According to r2SCAN+rVV10, CsLaSeS (space group R3m, No. 160) has a band centre from the valence band top (filled shells, Se 4p) of -0.81 eV, an electrons per atom (filled shells, S 3p) of 4.9 and a band centre from the valence band top (filled shells, S 3p) of -1.21 eV.